The (100) surface of SrZnPF in P4/nmm (8.1 Å film) was studied in vdW-DF2, where its ionization energy equals 3.73 eV.
Within PBEsol+D3(BJ), a sheet of Ga2TeSe in P3m1 (1 layer) (remark: doubtful) is found to have an ionization energy of 4.98 eV.
The (100) surface of Ge2Si in C2/m (11.9 Å film, hydrogen-capped) was studied in HSE06@PBE, where its ionization energy equals 4.67 eV.
Within r²SCAN, the (010) surface of CdZnTe2 in Cm (film thickness 11.1 Å) is found to have an ionization energy of 5.47 eV.
Within DFT-LDA, the (11-20) surface of KTiPBr in R3m (film thickness 3.8 Å) is found to have an ionization energy of 3.23 eV.
Within GGA-PBE, the (100) surface of In2O3 in Pbcn (8.0 Å film) is found to have an ionization energy of 5.86 eV. In the lab, In2O3 (Ia-3) shows an ionisation energy of 8.15 eV.
Within HSE06@PBE, the (100) surface of GeSi5 in I-4m2 (H-capped slab of thickness 7.8 Å) is found to have an ionization energy of 5.07 eV.
Within HSE, a sheet of In2TeSe (remark: doubtful) is found to have an ionization energy of 6.12 eV.